Computed values

Li2Pd2Cd2InSn (P-4m2, tetragonal) by r²SCAN → d_NN(Pd–Cd) 2.81 Å, d_NN(Pd–Sn) 2.81 Å, d_NN(Li–Cd) 2.82 Å, d_NN(Li–In) 2.82 Å
Mg2(Se2O5)(SeO3) (P-1) by r²SCAN → d_NN(Se–O) 1.64 Å, d_NN(Mg–O) 2.04 Å
RhPd2Cu (P4/mmm, tetragonal) by r²SCAN → d_NN(Pd–Cu) 2.62 Å, d_NN(Rh–Pd) 2.74 Å
CsMgVCl6 (C2, monoclinic) by r2SCAN+U+rVV10 → d_NN(V–Cl) 2.38 Å, d_NN(Mg–Cl) 2.48 Å, d_NN(Cs–Cl) 3.41 Å
C19H14FN3O3 (P-1, triclinic) by r2SCAN+rVV10 → d_NN(H–N) 1.02 Å, d_NN(C–H) 1.08 Å, d_NN(C–N) 1.16 Å, d_NN(O–N) 1.25 Å, shortest C–C distance 1.35 Å, d_NN(C–O) 1.35 Å
SrPd (Cmcm, orthorhombic) by r²SCAN → shortest Pd–Pd distance 2.77 Å, d_NN(Sr–Pd) 3.19 Å
SrLa4Se5 (I4/mmm, tetragonal) by r2SCAN+rVV10 → d_NN(La–Se) 3.02 Å, d_NN(Sr–Se) 3.05 Å
HfPtGa (P-62m, hexagonal) by r²SCAN → d_NN(Pt–Ga) 2.59 Å, d_NN(Hf–Pt) 2.81 Å
RbCuPa2S5 (I4/mcm, tetragonal) by r²SCAN → d_NN(Cu–S) 2.31 Å, d_NN(Pa–S) 2.73 Å, d_NN(Rb–S) 3.40 Å
Y12Pd6Sn (Im-3, cubic) by r²SCAN → d_NN(Y–Pd) 2.69 Å, d_NN(Y–Sn) 3.50 Å
Zr4PtCu3 (Pmm2, orthorhombic) by r²SCAN → shortest Cu–Cu distance 2.60 Å, d_NN(Pt–Cu) 2.68 Å, d_NN(Zr–Cu) 2.76 Å, d_NN(Zr–Pt) 2.76 Å
MgNb2Ru5B2 (P4/mbm, tetragonal) by r²SCAN → d_NN(Ru–B) 2.15 Å, d_NN(Nb–B) 2.59 Å, d_NN(Mg–Ru) 2.61 Å
MnRhPt6 (Fm-3m, cubic) by r²SCAN → d_NN(Mn–Pt) 2.76 Å, d_NN(Rh–Pt) 2.76 Å
Ca4AlSn3 (I4/mcm, tetragonal) by r²SCAN → d_NN(Al–Sn) 2.92 Å, shortest Sn–Sn distance 3.01 Å, d_NN(Ca–Sn) 3.18 Å
C10H10Br2HgN6O2 (P-1, triclinic) by r2SCAN+rVV10 → d_NN(N–H) 1.01 Å, d_NN(C–H) 1.08 Å, d_NN(C–O) 1.24 Å, d_NN(C–N) 1.33 Å, d_NN(Hg–Br) 2.56 Å
CH5BN2S (Pnma, orthorhombic) by r2SCAN+rVV10 → d_NN(H–N) 1.02 Å, d_NN(C–N) 1.17 Å, d_NN(H–B) 1.21 Å, d_NN(C–S) 1.61 Å
Ca4AsS2Br (I4/mmm) by r2SCAN+rVV10 → d_NN(Ca–As) 2.79 Å, d_NN(Ca–Br) 2.90 Å, d_NN(Ca–S) 2.91 Å
Sr2Mg3GaSn4 (P-4m2, tetragonal) by r²SCAN → d_NN(Mg–Sn) 2.76 Å, d_NN(Ga–Sn) 2.87 Å, d_NN(Sr–Mg) 3.68 Å
MgPd5Al6 (Cmmm, orthorhombic) by r²SCAN → d_NN(Pd–Al) 2.58 Å, d_NN(Mg–Al) 2.74 Å
MgSc8S4 (I4/m, tetragonal) by r²SCAN → d_NN(Sc–S) 2.49 Å, d_NN(Mg–Sc) 3.21 Å
Li3BiO(OH)4·2H2O (P-1) by r2SCAN+rVV10 → d_NN(O–H) 0.96 Å, d_NN(Li–O) 1.89 Å, d_NN(Bi–O) 2.10 Å
RbNiNp2S4 (Cmcm, orthorhombic) by r²SCAN → d_NN(Ni–S) 2.28 Å, d_NN(Np–S) 2.70 Å, d_NN(Rb–S) 3.29 Å
RbSO2F (P2_1/m, monoclinic) by r²SCAN → d_NN(S–O) 1.47 Å, d_NN(S–F) 1.78 Å, d_NN(Rb–O) 2.95 Å
CsTlSe (P4/nmm, tetragonal) by r2SCAN+rVV10 → d_NN(Tl–Se) 3.24 Å, d_NN(Cs–Se) 3.60 Å
FrNd(SO4)2 (P-3, trigonal) by r²SCAN → d_NN(S–O) 1.45 Å, d_NN(Nd–O) 2.35 Å, d_NN(Fr–O) 3.33 Å
YAuSnS3 (Pnma, orthorhombic) by r²SCAN → d_NN(Au–S) 2.31 Å, d_NN(Sn–S) 2.67 Å, d_NN(Y–S) 2.70 Å
Mn4Pd15Au (P4/mmm) by r²SCAN → d_NN(Mn–Pd) 2.74 Å, shortest Pd–Pd distance 2.75 Å, d_NN(Pd–Au) 2.77 Å
GdAsTe (Pnma, orthorhombic) by r2SCAN+rVV10 → shortest As–As distance 2.61 Å, d_NN(Gd–As) 3.01 Å, d_NN(Gd–Te) 3.12 Å
Gd4Zn3Si5 (Pmm2, orthorhombic) by r²SCAN → d_NN(Zn–Si) 2.34 Å, shortest Si–Si distance 2.35 Å, d_NN(Gd–Si) 3.08 Å
VRu6Si5 (Cmmm, orthorhombic) by r²SCAN → d_NN(Ru–Si) 2.50 Å, d_NN(V–Ru) 2.55 Å
NdIr2Si2 (P4/nmm) by r²SCAN → d_NN(Ir–Si) 2.41 Å, d_NN(Nd–Ir) 3.17 Å
LaCoRhAs2 (P4/nmm, tetragonal) by r²SCAN → d_NN(Co–As) 2.36 Å, d_NN(Rh–As) 2.55 Å, d_NN(La–As) 3.14 Å